HSE06 on r2SCAN geometries predicts that an In atom (with a share of the trapped electrons; neighbours O at 2.15, 2.17, 2.27 and 2.35 Å; nearest metal Zn at 2.69 Å; 3.96 Å from the defect) at interstitial H (charge -1; as a hydroxyl; nearest metals Ga at 2.3 Å, Ga at 2.4 Å, Ga at 2.7 Å, Zn at 2.7 Å and Zn at 2.7 Å) in glassy InGaZnO4 (remark: such values missed their lab check, which had only other elements; a learned potential made the glass; the structure isn't a minimum in HSE06; it may ionize in a larger cell; metals trap two of the electrons, and in HSE06 such forms are almost never as stable as charge +1; includes a lasting rearrangement of the glass) has a ¹¹⁵In quadrupole coupling C_Q (eQV_zz/h) of -257 MHz and an asymmetry parameter of the nuclear quadrupole interaction of 0.69.